harmonic transition-state theory on RPBE//rev-vdW-DF2 gives the reaction CoH(PF3)3* → Co(PF3)3* + H* on Co(0001) (remark: a bond is so stretched that an adsorbate may be little more than its pieces; a ligand is bound by another atom than usual) a log10 of the backward rate constant in s⁻¹ (300 °C, per site at unit coverages) of 11.0.

TASK on r2SCAN+rVV10 geometries predicts that 2H-MoTe2:Br (P63/mmc, [Br] = 4.1×10²⁰ cm⁻³, 1.56% of Te sites) (bulk layered crystal, periodic array of neutral dopants, at the undoped r2SCAN+rVV10 lattice, site symmetry 3m, no spin-orbit coupling) (remark: the same calculation in HSE06 missed its lab check; another form is close in energy, and other methods may prefer it) has a theoretical change in the band gap (undoped host with as many electrons in jellium) of -0.005 eV.

GGA-PBEsol predicts that the band of the bend of OH bonded to Si (mixed with the Si-O stretch of OH bonded to Si; motion of the slab's own bonds; the lower in wavenumber of 2 such; 2 modes per cell) at the reacting site before the step O-HfCl3* + Me2NNH2 → O-HfCl2(NHNMe2)* + HCl (earlier: HfCl4 binds at O-H and loses Cl as HCl) on α-cristobalite SiO2(101) with 4.9 single silanols per nm² (1.6 nm² cell) (remark: such values missed their lab check in r2SCAN+rVV10; less sure, as it couples to atoms that were held) has a harmonic wavenumber (intensity-weighted mean) of 843 cm-1.

r²SCAN predicts that N on P's site next to O on P's site in zinc-blende GaP (F-43m) (charge +1, Cs symmetry, local vibrational mode: the highest of 6, mainly a stretch of Ga-N) has a share of the mode's kinetic energy (on the defect's N) of 0.91, a share of the mode's kinetic energy (on a Ga 1.96 Å from the defect's N) of 0.07 and an angle of the motion from a ⟨111⟩ direction (for the defect's N) of 19 degrees.

r²SCAN gives a single interstitial La atom in a-CaMgSi2O6 (charge +3, mean over cells' lowest sites) (remark: a learned potential made the glass) a Bader charge of La of 2.23 e and a net spin moment of 0.0 μB.

r²SCAN gives an O atom (bonded to 2 Ga and 1 Zn; 3.63 Å from the defect) at an O vacancy holding one H (charge -1; as H on metal; the missing O was bonded to 4 Zn; nearest metals Zn at 1.6 Å, Zn at 1.8 Å, Zn at 1.8 Å, Zn at 2.3 Å and Zn at 3.1 Å) in amorphous In-Ga-Zn oxide (In:Ga:Zn = 1:3:6) (remark: not checked against measurements; a learned potential made the glass; metals trap two of the electrons, and in HSE06 such forms are almost never as stable as charge +1; without the cell's charged background, about 0.2 eV higher per unit of positive charge; with the core hole its sign may differ) an initial-state O 1s binding-energy shift (relative to its element's mean in the defect-free film) of -0.40 eV and an initial-state O 1s binding-energy shift (relative to the same atom without the defect) of -0.30 eV.

LAK on r2SCAN geometries gives an O atom (neighbours Ga at 1.83 Å (which has 3 O), Zn at 1.95 Å (4 O), Zn at 1.99 Å (4 O); 2.48 Å from the defect) at an O vacancy holding one H (charge 0; as H on metal; the missing O was bonded to 1 Ga and 2 Zn; nearest metals Zn at 1.8 Å, Zn at 2.1 Å, Zn at 2.7 Å, Ga at 2.7 Å and Zn at 2.8 Å) in amorphous ternary oxide containing gallium and zinc in a mole ratio of 1 to 5 (remark: not checked against measurements; a learned potential made the glass; this form is never the stable one in HSE06) an isotropic ¹⁷O hyperfine coupling of -88.0 MHz, a principal ¹⁷O hyperfine value (smallest in size) of -66.0 MHz, a principal ¹⁷O hyperfine value (middle in size) of -67.0 MHz and a principal ¹⁷O hyperfine value (largest in size) of -132 MHz.

r²SCAN predicts that H_i in a-Ga-Sn-O (Ga:Sn = 1:1) (charge -1, with H bonded to Sn at 1.72 Å, and 2.19 Å from the nearest O) (remark: a learned potential made the glass; this method's wavenumbers just missed their lab check) has a highest harmonic wavenumber of H of 1869 cm-1 and a Bader charge of H of -0.37 e.